Computed values

According to HSE06 on r2SCAN geometries, an O atom (bonded to 2 Ga and 1 Zn; 3.28 Å from the defect) at an O vacancy holding one H (charge -1; as H on metal; the missing O was bonded to 1 Ga and 2 Zn; nearest metals Ga at 1.8 Å, Zn at 2.1 Å, In at 2.5 Å, Zn at 3.0 Å and Zn at 3.4 Å) in InGaZnO₄ with an amorphous structure (remark: such values missed their lab check; a learned potential made the glass; metals trap two of the electrons, and in HSE06 such forms are almost never as stable as charge +1; includes a lasting rearrangement of the glass) has a quadrupole coupling C_Q of ¹⁷O of 4.93 MHz.